Computed values

Compound & Space group & Functional & Lowest q = 0 optical phonon frequency ν_opt (minus sign if imaginary) [cm-1] \\
\hline
FePd2Ni6 & C2/m & DFT-PBEsol & 137.1 \\
CaRh2Al2 & P4/mbm & PET-MAD-S 1.6 (machine-learned potential) & -86.03 \\
FePt2Ni6 & C2/m & DFT-PBEsol & 103.2 \\
Ca6AuZn5 & Cmmm & PET-OMat-S (machine-learned potential) & 43.58 \\
NiAuIn2 & P-3m1 & DFT-PBEsol & 106.2 \\
ScHfN & P3m1 & PET-MAD-S 1.6 (machine-learned potential) & 139.1 \\
RbSbS2 & P-1 & MACE-MPA-0 (machine-learned potential) & 21.19 \\
RhPdBi4 & P4/mmm & PET-MAD-S 1.6 (machine-learned potential) & 43.59 \\